According to HSE06+D3, HfSeS4 (P2/m) has an average Hf-site bond length (6 nearest neighbors) of 2.530 angstrom.